Calculated properties

An N atom (in C9H24HfN3; bonded to 2 C and Hf; one of 3 alike) of the adsorbed product of the step Hf(NEtMe)4 → Hf(NEtMe)3* + NEtMe* on siloxane-terminated α-quartz SiO2(0001) surface (areal coverage of 0.70 per square nanometer) was studied in PBEsol ΔSCF on r2SCAN+rVV10 geometries (remark: not checked against measurements; the product may have lower forms), where its EB(N 1s) − EB(N 1s of N bonded to 2 C and one Hf in gaseous TEMAH) equals 0.21 eV. C on Si's site next to N on C's site in 4H-SiC (P63mc) (4H polytype, charge -1, on the Si site with 4 C at 1.88 to 1.89 Å and the C site with 4 Si at 1.88 to 1.90 Å, atom: N with 3 Si at 1.77 Å, part of the defect) was studied in HSE06 ΔSCF on r2SCAN geometries (remark: such values missed their lab check), where its N 1s core-level binding energy shift relative to substitutional N on the C site in charge state +1 equals -2.40 eV. Ca on La's site next to N on O's site in rhombohedral LaAlO3 (R-3c) (charge +2, atom: N with 2 O at 1.51 Å, 1 Al at 1.84 Å, 1 Ca at 2.29 Å and 3 La at 3.17 to 3.24 Å, part of the defect) was studied in r2SCAN ΔSCF (remark: such values missed their lab check), where its N 1s core-level binding energy shift relative to substitutional N on the O site in charge state -1 equals 6.57 eV, its initial-state N 1s binding-energy shift with respect to the N_O defect with charge -1 equals 5.86 eV and its final-state screening term in ΔEB(N 1s) relative to N_O(q = -1) equals 0.71 eV. A surface N atom (bonded to 3 Al, and to Ru of the adsorbate; level with the adsorbate-free surface's top heavy atom; one of 2 alike) beside adsorbed RuCp2 (with a ligand detached from its metal) on clean (10-10) surface of AlN (areal coverage of 1.08 per square nanometer) was studied in HSE06 ΔSCF on r2SCAN+rVV10 geometries (remark: its lab check passed, but had no case like this; partly dissociated, with a bond stretched by over 18%), where its ΔEB(N 1s) relative to the substrate line equals -0.28 eV. An N atom (in C9H24N3Zr; bonded to 2 C and Zr; one of 2 alike) of the adsorbed product of the step O-H* + Zr(NEtMe)4 → O-Zr(NEtMe)3* + HNEtMe on hydroxylated m-ZrO2(001) at a bridging OH coverage of 7.5 nm⁻² (areal coverage of 0.93 per square nanometer) was studied in HSE06 ΔSCF on r2SCAN+rVV10 geometries (remark: not checked against measurements; the product may have lower forms), where its N 1s binding energy minus that of N bonded to 2 C and Zr in gas-phase Zr(NEtMe)4 equals -0.34 eV. An N atom (in C8H25N4Zr; bonded to 2 C and Zr; one of 3 alike) of reacted Zr(NMe2)4 (turned into C8H25N4Zr (with H from the slab, on O)) on amorphous Al2O3 with 7.2 OH per nm² (coverage 0.45 per nm²) was studied in PBEsol ΔSCF on r2SCAN+rVV10 geometries (remark: not checked against measurements; one small patch, and a learned potential made the glass; the surface is metastable, as it has a lower form; other products may be lower), where its N 1s CLS (reference: N coordinated to 2 C and 1 Zr in a free Zr(NMe2)4 molecule) equals -0.55 eV. Within r2SCAN ΔSCF on HSE06 geometries, an N atom (bonded to 4 Ga at 1.87 to 1.97 Å; 3.1 Å from the defect's centre; 1.7 Å into the GaN from the interface at the Ga face (0001) of GaN) at an N vacancy with added F (charge +2; 1.3 Å into the GaN from the interface at the Ga face (0001) of GaN) in a stack of Al2O3 layer on the (0001) surface of GaN (remark: atoms' shifts narrowly missed their lab check; one small model of the interface; the glass has partly ordered) is found to have a shift in the nitrogen 1s core-electron binding energy from its mean inside the pristine GaN of 0.89 eV. An N atom (bonded to 1 H at 1.01 Å and 2 Si at 1.72 to 1.74 Å; bonded to the added H; 4.5 Å into the amorphous Si3N4 from the interface) at interstitial H (charge +1; 4.2 Å into the amorphous Si3N4 from the interface) in a stack of Si3N4/Si(001) interface was studied in PBEsol ΔSCF on HSE06 geometries (remark: atoms' shifts narrowly missed their lab check; one small model of the interface), where its N 1s chemical shift from the average binding energy in the bulk-like region of the amorphous Si3N4 in the absence of the defect equals 0.63 eV, its N 1s core-level shift in the initial-state approximation, relative to the average for atoms inside the amorphous Si3N4 in the absence of the defect equals 0.40 eV and its ΔBE(N 1s), final-state component, w.r.t. avg. BE inside defect-free a-Si3N4 equals 0.23 eV. An N atom (bonded to 2 C and Zr; one of 2 alike) of intact adsorbed Zr(NMe2)4 on bare NiSi(010), in the setting Pnma, whose b is the shortest axis (coverage 0.44 per nm²) was studied in RPBE ΔSCF on r2SCAN+rVV10 geometries (remark: not checked against measurements; the thin slab distorts; the surface is metastable, as it has a lower form; partly dissociated, with a bond stretched by over 18%), where its N 1s binding energy plus the adsorbate-free surface's work function, minus the 1s binding energy of N bonded to 2 C and Zr in gas-phase Zr(NMe2)4 equals -0.25 eV. An N atom (in C6H15InN; bonded to 3 C; accepting an H bond from O) of the adsorbed product of the step O-H* + InMe2(dmp) → O-InMe(dmp)* + CH4 (dmp = 3-dimethylaminopropyl) on hydroxylated (0001) surface of wurtzite ZnO with 5.6 bridging OH groups per nm² (areal coverage of 0.92 per square nanometer) was studied in r2SCAN ΔSCF on r2SCAN+rVV10 geometries (remark: not checked against measurements; the slab has an unscreened polarization field; the product may have lower forms), where its core-level N 1s binding-energy shift (relative to N bonded to 3 C and In in gaseous InMe2(dmp)) equals -2.36 eV, its initial-state part of the N 1s shift (relative to N bonded to 3 C and In in gaseous InMe2(dmp)) equals -1.57 eV and its final-state (screening) part of the N 1s shift (relative to N bonded to 3 C and In in gaseous InMe2(dmp)) equals -0.79 eV. Within r2SCAN ΔSCF on r2SCAN+rVV10 geometries, an N atom (bonded to 2 C and Zr; one of 2 alike) of intact adsorbed Zr(NEtMe)4 on bare Ir(111) surface (areal coverage of 0.63 per square nanometer) (remark: not checked against measurements) is found to have a core-level N 1s binding-energy shift (relative to N bonded to 2 C and Zr in gaseous Zr(NEtMe)4, after adding the adsorbate-free surface's work function) of 0.24 eV, an initial-state part of the N 1s shift (relative to N bonded to 2 C and Zr in gaseous Zr(NEtMe)4, after adding the adsorbate-free surface's work function) of 1.93 eV and a final-state (screening) part of the N 1s shift (relative to N bonded to 2 C and Zr in gaseous Zr(NEtMe)4, after adding the adsorbate-free surface's work function) of -1.69 eV. Within PBEsol ΔSCF on HSE06 geometries, an N atom (bonded to 3 Si at 1.74 to 1.79 Å; 3.6 Å from the defect's centre; 3.6 Å into the amorphous Si3N4 from the interface at the metal face (0001) of Al0.25Ga0.75N) at an N vacancy (charge +1; 5.3 Å into the amorphous Si3N4 from the interface at the N face (000-1) of Al0.25Ga0.75N) in a stack of Si3N4 on the polar planes of Al0.25Ga0.75N (remark: atoms' shifts narrowly missed their lab check; one small model of the interface; includes a wider rearrangement of the stack) is found to have a N 1s CLS vs. the same atom with the defect absent of 0.10 eV, an initial-state term of ΔEB(N 1s) relative to the same atom in the defect-free model of 0.02 eV and a final-state relaxation contribution to the N 1s BE shift vs. the same atom with no defect of 0.08 eV. Within HSE06 ΔSCF on r2SCAN+rVV10 geometries, an N atom (in C8H21N3Ta; bonded to 2 C and Ta) of the adsorbed product of the step N-Ta(NtBu)(NEt2)2* + NH3 → N-Ta(NtBu)(NH2)(NEt2)* + HNEt2 (earlier: Ta(NtBu)(NEt2)3 binds at N-H and loses NEt2 as HNEt2) on (0001) surface of β-Si3N4 with NH2 and NH coverages of 6.0 and 6.0 nm⁻² (areal coverage of 0.67 per square nanometer) (remark: not checked against measurements; the product may have lower forms) is found to have a N 1s core-level shift relative to N bonded to 2 C and Ta in gas-phase Ta(NtBu)(NEt2)3 of -0.64 eV. An N atom (in C11H25HfN3; bonded to 2 C and Hf) of reacted HfCp(NMe2)3 (turned into C11H25HfN3 (with H2 from the slab, on O)) on hydroxyl-covered β-Ga2O3(010) slab with 5.8 terminal and 5.8 bridging OH per nm² of surface (areal coverage of 0.73 per square nanometer) was studied in HSE06 ΔSCF on r2SCAN+rVV10 geometries (remark: not checked against measurements; other products may be lower), where its core-level N 1s binding-energy shift relative to N bonded to 2 C and Hf in gaseous HfCp(NMe2)3, a mean over 3 such atoms equals 0.25 eV. Within PBEsol ΔSCF on r2SCAN+rVV10 geometries, an N atom (bonded to 2 C and Hf; one of 2 alike) of intact adsorbed Hf(NMe2)4 on clean monoclinic HfO2(001) slab (areal coverage of 0.95 per square nanometer) (remark: not checked against measurements; the surface is metastable, as it has a lower form; partly dissociated, with a bond stretched by over 18%; includes a rearrangement of the slab) is found to have a N 1s XPS peak shift in binding energy, with N bonded to 2 C and one Hf in vapor-phase Hf(NMe2)4 set to zero of -0.16 eV. An N atom (bonded to 3 Si at 1.72 to 1.91 Å; 1.9 Å from the defect's centre; 5.0 Å into the amorphous Si3N4 from the other interface) at a Si dangling bond (backed by three N) (charge -1; 6.9 Å into the amorphous Si3N4 from the interface) in a stack of SiO2/Si3N4 interface was studied in r2SCAN ΔSCF on HSE06 geometries (remark: atoms' shifts narrowly missed their lab check; one small model of the interface), where its N 1s CLS vs. the same atom with the defect absent equals -1.42 eV.